DFT results

According to HSE06, of the electrons alone, at long wavelengths, rubidium tellurite (C2/m, No. 12) has a n_max − n_min of 0.039 and a n of 1.591.

At the r2SCAN, of the electrons alone, at long wavelengths level, Ba2 Bi1 Br1 (R-3m, No. 166) shows a n_max − n_min of 0.285 and a n of 2.582.

According to r2SCAN, of the electrons alone, at long wavelengths, Bi1 Ca2 I1 (R-3m, No. 166) has a n_max − n_min of 0.211 and a n of 2.573.

According to r2SCAN, of the electrons alone, at long wavelengths, zinc telluride (F-43m, No. 216) has a n_max − n_min of 0.000 and a n of 2.798. When it is measured, the refractive index is 2.684 (cubic, at 10000 nm).

At the r2SCAN, of the electrons alone level, Cd1 Se4 Sn1 Tl2 (I-42m, No. 121) shows a n_max − n_min of 0.121 and a n of 2.913.

According to HSE06, of the electrons alone, at long wavelengths, beta-potassium carbonate has a n_max − n_min of 0.117 and a n of 1.482. In the lab, K2CO3 (monoclinic) shows a refractive index of 1.426 (at 589 nm, lower of two listed indices).

According to r2SCAN, of the electrons alone, Hg1 Se4 Si1 Tl2 (I-42m, No. 121) has a n_max − n_min of 0.191 and a n of 2.940.

At the r2SCAN, of the electrons alone, at long wavelengths level, Be1 Se4 Zn3 (P-43m, No. 215) shows a n_max − n_min of 0.000 and a n of 2.484.